compound & symmetry & case & theory & remark & result \\
\hline
luzonite-type Ga$_3$AlAs$_4$ & - & H in an interstitial position (H$_\text{i}$), defect formation energy minimized over growth conditions & r2SCAN with HSE06 band edges & - & defect formation energy at mid-gap 2.16 eV \\
Sc$_3$GaTe$_6$ & Cmc2$_1$, orthorhombic & Te on the Ga site (Te$_\text{Ga}$), defect formation energy minimized over growth conditions & r2SCAN+rVV10 with HSE06 band edges & further charges may be stable & formation energy at the VBM for charge state +1 1.03 eV; formation energy at the VBM for charge state 0 1.14 eV; formation energy at the VBM for charge state -1 1.21 eV \\
Pb$_5$ZrTi$_4$O$_{15}$ & Cmm2, orthorhombic & vacant O site (Vac$_\text{O}$), 2b site (0, 0.5, 0.89) & HSE06 & further charges may be stable & (2+/1+) double donor level above the valence band 2.66 eV; (2+/1+) double donor level below the conduction band 0.55 eV; (1+/0) donor level above the valence band 2.86 eV; (1+/0) donor level below the conduction band 0.34 eV \\
Ti$_3$Mn$_3$SiAs$_2$ (0001) & P-62m, hexagonal & Ti$_3$Si-terminated, with Mn$_3$As$_2$ beneath & r2SCAN & - & WF 3.76 eV \\